crystal, symmetry, case, method, remark, net spin moment [μB per atom]
DyAsO4, I41/amd, -, r2SCAN, -, 0.83
WPtRhCo, Pma2, "superlattice, 2/2 stacking", optPBE-vdW, -, 0.21
Y2FeAg, P4/mmm, -, PBEsol, -, 0.00
HfVNi2Ge2, Pmm2, 1 + 1 superlattice, LAK, -, 0.34
GdH3, P63/mmc, -, LDA+U+SOC, -, 1.74
Hf2MnNi2, Immm, -, N12, doubtful: it relaxed to a cell whose proportions differ from the given one's by over 8%, 0.35
ordered Zr0.5Ti0.5MnCo, P-4m2, "superlattice, 2/2 stacking", PBEsol, -, 0.37
LuScMn2Ru2Si2Ge2, P2, "superlattice, 2/2 stacking", optPBE-vdW, -, 0.54
Ti2Co3Ir3, R-3m, "superlattice, 2/2 stacking", SOGGA, -, 0.21
CrRuFeGa, F-43m, -, N12, -, 0.26
Cs2NiRhS4, P2/c, "superlattice, 2/2 stacking", HSE06, -, 0.12
ScTiGa, P4/nmm, -, optPBE-vdW, -, 0.12
Ag2AlFeS4, I-4, -, N12-SX, -, 0.62
HfTiI5Br, Amm2, 2 + 2 superlattice, r²SCAN+D3(BJ), "doubtful: the k-mesh, or the interpolation on it, may be too coarse", 0.06
NbCoNi4, F-43m, -, MS-B86bl, -, 0.35
Fe2CuCo2NiGa2, P-4m2, -, rev-vdW-DF2, -, 0.89